Calculated properties

At the PBEsol on rescaled r²SCAN geometries level, I trapped at a vacancy of Ti in TiC (Fm-3m) (I next to 6 C) (remark: not checked against measurements; the small cell strains the interstitial, raising its energy; the lone vacancy reconstructs, with host C displaced off the lattice sites) shows an E_b of interstitial I to the vacancy (no ZPE, E_b > 0 for attraction) of 5.39 eV and a zero-point-corrected vacancy binding energy E_bind of interstitial I (ZPE from r2SCAN, positive when binding is favorable) of 5.40 eV.
According to PBEsol on rescaled RPBE geometries, I trapped at a vacancy in Ni (Fm-3m) (ferromagnetic, I next to 12 Ni) (remark: not checked against measurements; the lowest interstitial has a host atom off its site, which may take a high barrier to reach; in the undisturbed crystal it would dissolve less, bind to vacancies more strongly and perhaps move faster; the small cell strains the interstitial, raising its energy) has an E_b of interstitial I to the vacancy (no ZPE, E_b > 0 for attraction) of 6.25 eV and an E_b(I–vacancy) for interstitial I (positive = attractive, incl. RPBE ZPE) of 6.25 eV.